Calculated properties

A Zn atom (neighbours O at 1.93, 1.98, 2.04 and 2.09 Å; nearest metal Ga at 2.99 Å; 2.55 Å from the defect) at interstitial H (charge +1; as a hydroxyl; nearest metals Zn at 2.4 Å, In at 2.5 Å, Zn at 2.6 Å, Ga at 3.3 Å and Ga at 3.7 Å) in low-density a-InGaZnO4 (ρ = 4.75 g/cm³) was studied in r2SCAN ΔSCF (remark: not checked against measurements; a learned potential made the glass; without the cell's charged background, about 0.2 eV higher per unit of positive charge), where its Zn 2p BE shift vs. mean Zn BE of the defect-free film equals 0.01 eV.

A Zn atom (neighbours O at 1.92, 1.96 and 2.06 Å; H at 1.63 Å; nearest metal Zn at 2.91 Å; 1.63 Å from the defect) at interstitial H (charge -1; as H on metal; nearest metals Zn at 1.6 Å, Zn at 1.8 Å, Zn at 2.3 Å, Zn at 3.1 Å and In at 3.3 Å) in amorphous In-Zn mixed oxide with a molar In-to-Zn ratio of 1:2 was studied in HSE06 ΔSCF on r2SCAN geometries (remark: not checked against measurements; a learned potential made the glass; usually not the lowest form at this charge; includes a lasting rearrangement of the glass; without the cell's charged background, about 0.2 eV higher per unit of positive charge), where its Zn 2p BE shift vs. mean Zn BE of the defect-free film equals -0.11 eV.

A Zn atom (neighbours O at 1.94, 2.00 and 2.09 Å; H at 1.54 Å; nearest metal Ga at 3.03 Å; 1.54 Å from the defect) at interstitial H (charge -1; as H on metal; nearest metals Zn at 1.5 Å, Ga at 2.1 Å, In at 2.6 Å, In at 3.2 Å and Ga at 3.5 Å) in amorphous In-Ga-Zn-O (In:Ga:Zn = 2:1:1) was studied in r2SCAN ΔSCF (remark: not checked against measurements; a learned potential made the glass; usually not the lowest form at this charge; without the cell's charged background, about 0.2 eV higher per unit of positive charge), where its Zn 2p BE shift vs. mean Zn BE of the defect-free film equals 0.06 eV.

A Zn atom (neighbours O at 1.93, 1.96, 1.96 and 2.06 Å; nearest metal Zn at 2.63 Å; 2.61 Å from the defect) at interstitial H (charge +1; as a hydroxyl; nearest metals Zn at 2.4 Å, Zn at 2.5 Å, Zn at 2.6 Å, In at 2.7 Å and Zn at 2.8 Å) in amorphous In-Zn oxide (In:Zn = 1:3) was studied in r2SCAN ΔSCF (remark: not checked against measurements; a learned potential made the glass; includes a lasting rearrangement of the glass; without the cell's charged background, about 0.2 eV higher per unit of positive charge), where its Zn 2p BE shift vs. mean Zn BE of the defect-free film equals -0.33 eV.

A Zn atom (neighbours O at 1.93, 1.99, 2.09 and 2.11 Å; nearest metal In at 3.00 Å) in amorphous In-Ga-Zn-O (In:Ga:Zn = 3:1:2) (quenched sample no. 7, free of defects) was studied in LAK ΔSCF on r2SCAN geometries (remark: not checked against measurements; a learned potential made the glass), where its Zn 2p BE shift vs. mean Zn BE of the defect-free film equals -0.01 eV.

Within r2SCAN ΔSCF, the nearest metal to an H on metal at an O vacancy holding one H (charge -1; with two electrons trapped on metals) in amorphous In-Ga-Zn oxide (In:Ga:Zn = 1:1:2) (remark: not checked against measurements; a learned potential made the glass; without the cell's charged background, about 0.2 eV higher per unit of positive charge; most sites may ionize in a larger cell; most sites include a lasting rearrangement of the glass; most sites are probably less stable than at charge +1) is found to have a Zn 2p BE shift vs. the defect-free film's Zn mean (average of 7 Zn sites) of 0.19 eV, a minimum Zn 2p core-level binding-energy shift over 7 Zn sites (relative to the Zn mean in the defect-free film) of -0.21 eV and a Zn 2p BE shift vs. the defect-free film's Zn mean (highest of 7 sites occupied by Zn) of 0.49 eV.

Within HSE06 ΔSCF on r2SCAN geometries, a Zn atom (with a share of the trapped electrons; neighbours O at 1.94, 1.94 and 2.03 Å; nearest metal In at 2.68 Å; 1.68 Å from the defect) at an O vacancy (charge 0; the missing O was bonded to 1 In and 4 Zn; nearest metals Zn at 1.7 Å, Zn at 1.7 Å, In at 2.3 Å, Zn at 2.3 Å and Zn at 2.4 Å) in amorphous In-Zn mixed oxide with a molar In-to-Zn ratio of 1:5 (remark: not checked against measurements; a learned potential made the glass; it may ionize in a larger cell) is found to have a Zn 2p BE shift vs. mean Zn BE of the defect-free film of -0.15 eV.

A Zn atom (neighbours O at 1.93, 1.94 and 2.04 Å; H at 1.64 Å; nearest metal In at 2.75 Å; 1.64 Å from the defect) at an O vacancy holding one H (charge -1; as H on metal; the missing O was bonded to 3 In and 1 Zn; nearest metals In at 1.9 Å, Zn at 2.3 Å, In at 2.3 Å, In at 2.5 Å and In at 3.7 Å) in amorphous In-Ga-Zn-O (In:Ga:Zn = 5:1:3) was studied in HSE06 ΔSCF on r2SCAN geometries (remark: not checked against measurements; a learned potential made the glass; it may ionize in a larger cell; metals trap two of the electrons, and in HSE06 such forms are almost never as stable as charge +1; without the cell's charged background, about 0.2 eV higher per unit of positive charge), where its Zn 2p BE shift vs. mean Zn BE of the defect-free film equals -0.65 eV.

Within LAK ΔSCF on r2SCAN geometries, a Zn atom (neighbours O at 1.90, 1.92 and 1.94 Å; nearest metal Zn at 2.91 Å; 2.26 Å from the defect) at an O vacancy (charge +2; the missing O was bonded to 1 Ga and 3 Zn; nearest metals Zn at 2.3 Å, Zn at 2.4 Å, Ga at 2.7 Å, Zn at 2.7 Å and Zn at 3.2 Å) in amorphous Ga-Zn mixed oxide with a molar Ga-to-Zn ratio of 1:5 (remark: not checked against measurements; a learned potential made the glass; without the cell's charged background, about 0.2 eV higher per unit of positive charge) is found to have a Zn 2p BE shift vs. mean Zn BE of the defect-free film of 1.27 eV.

A Zn atom (bonded to 4 O at 1.92 to 2.06 Å; 1.7 Å into the amorphous InGa3Zn2O8 from the interface) in a stack of all-amorphous Al2O3-on-InGa3Zn2O8 stack was studied in r2SCAN ΔSCF on HSE06 geometries (remark: atoms' shifts narrowly missed their lab check; one small model of the interface), where its Zn 2p XPS peak shift towards higher binding energy from the average position inside the amorphous InGa3Zn2O8 equals -0.16 eV.

Within r2SCAN ΔSCF, a Zn atom (neighbours O at 1.89 and 1.97 Å; H at 1.59 Å; nearest metal Ga at 3.01 Å; 1.59 Å from the defect) at interstitial H (charge -1; as H on metal; nearest metals Zn at 1.6 Å, In at 2.3 Å, In at 2.6 Å, Ga at 3.4 Å and In at 3.6 Å) in amorphous In-Ga-Zn-O (In:Ga:Zn = 2:2:1) (remark: not checked against measurements; a learned potential made the glass; usually not the lowest form at this charge; without the cell's charged background, about 0.2 eV higher per unit of positive charge) is found to have a Zn 2p BE shift vs. mean Zn BE of the defect-free film of 0.72 eV.

Within HSE06 ΔSCF on r2SCAN geometries, a Zn atom (neighbours O at 1.88, 1.94 and 2.11 Å; H at 1.62 Å; nearest metal Zn at 2.72 Å; 1.62 Å from the defect) at interstitial H (charge -1; as H on metal; nearest metals Zn at 1.6 Å, In at 2.0 Å, Zn at 3.0 Å, Ga at 3.1 Å and Zn at 3.2 Å) in amorphous In-Ga-Zn-O (In:Ga:Zn = 5:1:6) (remark: not checked against measurements; a learned potential made the glass; usually not the lowest form at this charge; without the cell's charged background, about 0.2 eV higher per unit of positive charge) is found to have a Zn 2p BE shift vs. mean Zn BE of the defect-free film of 0.06 eV.

Within r2SCAN ΔSCF, a Zn atom (with a share of the trapped electrons; neighbours O at 2.00, 2.01 and 2.04 Å; nearest metal Zn at 2.59 Å; 1.8 Å from the defect) at an O vacancy (charge 0; the missing O was bonded to 1 In and 3 Zn; nearest metals Zn at 1.4 Å, Zn at 1.8 Å, Zn at 1.9 Å, In at 2.3 Å and Zn at 3.0 Å) in amorphous In-Zn mixed oxide with a molar In-to-Zn ratio of 1:1 (remark: not checked against measurements; a learned potential made the glass) is found to have a Zn 2p BE shift vs. mean Zn BE of the defect-free film of 0.17 eV.

A Zn atom (neighbours O at 1.94, 1.97 and 2.03 Å; H at 1.67 Å; nearest metal Zn at 2.78 Å; 1.67 Å from the defect) at an O vacancy holding two H (charge +2; as one H on metal and a hydroxyl; the missing O was bonded to 4 Zn; nearest metals Zn at 2.0 Å, Zn at 2.3 Å, Zn at 2.3 Å, Zn at 2.3 Å and Zn at 3.5 Å) in amorphous In-Ga-Zn-O (In:Ga:Zn = 1:1:4) was studied in HSE06 ΔSCF on r2SCAN geometries (remark: not checked against measurements; a learned potential made the glass; without the cell's charged background, about 0.2 eV higher per unit of positive charge), where its Zn 2p BE shift vs. mean Zn BE of the defect-free film equals 0.27 eV.